Calculated properties

TaNbCu₃Al₃ in P4mm, Li at the Cu position (Li_Cu) (next to 2 Al, 6 Cu, 2 Nb and 2 Ta), site fraction 1/12 by PET-OMat-S (machine-learned potential) => substitution energy 0.45 eV
La6GaSb2, (10-10) film, about 15 Å thick (on the ordered crystal's own axes), with Lu for the outermost La by DFT-PBEsol => mean distance to the nearest neighbour 3.118 Å, height between the outermost atoms 12.19 Å, distance from a replaced site to the nearest atom of the rest of the film 2.999 Å